{"formula": "ordered PbSe₀.₅S₀.₅(21-34) surface", "sg": "R-3m", "xc": "r2SCAN+rVV10", "surface energy σ [J m-2]": 0.43}
{"formula": "InGeSe", "sg": "R-3m", "xc": "DD-RSH-CAM with spin-orbit coupling", "offset of the lowest direct gap above the band gap calculated with DD-RSH-CAM [eV]": 0.00}
{"formula": "Co₃In₂O₈", "sg": "C2/m", "xc": "DFT-r2SCAN", "formation enthalpy [eV per atom]": -1.47}
{"formula": "TmAgS₂", "sg": "I4₁md", "xc": "HSE06+D3", "cell volume per atom [Å³ per atom]": 20.3}